r²SCAN run on additional zinc atom in an amorphous Si-rich SiN:H matrix with 13 atomic percent hydrogen, net charge 0, mean of the cells (remark: the glass is a bond-switching model) finished: total magnetic moment at the transition state of migration = 0 μB, shortest interatomic distance to Zn at the migration transition state = 1.79 Å, E_strain of the glass (transition state of migration) = 4.00 eV
BEEF-vdW on rev-vdW-DF2 geometries run on bare (110)-oriented tungsten surface, ordered monolayer of the phosphonic acid C10H6F17O3P (R-PO(OH)2 → RPO3* + H2, R = 1H,1H,2H,2H-perfluorodecyl), 3.54 molecules/nm², 1 per cell (remark: this kind of calculation missed its lab check; such changes were mostly too negative) finished: work function shift relative to the uncoated surface = 0.43 eV
r²SCAN run on V2AlC in P63/mmc, Cu migration by the vacancy mechanism, on Al's site, paired with a vacancy of Al (remark: not checked against measurements) finished: vacancy–solute binding energy, positive for attraction = -0.11 eV
HSE06 on r2SCAN geometries run on amorphous oxide with a metal composition of In:Ga:Zn = 5:1:6, O atom (bonded to 2 In and 2 Zn; 3.64 Å from the defect) (the higher in coupling of 2 such) at an O vacancy holding one H (charge -1; as H on metal; the missing O was bonded to 1 In, 1 Ga and 1 Zn; nearest metals In at 1.7 Å, In at 2.0 Å, In at 2.3 Å, Zn at 2.3 Å and Zn at 3.7 Å) (remark: such values missed their lab check; a learned potential made the glass; the structure isn't a minimum in HSE06; metals trap two of the electrons, and in HSE06 such forms are almost never as stable as charge +1) finished: C_Q(¹⁷O) = -3.39 MHz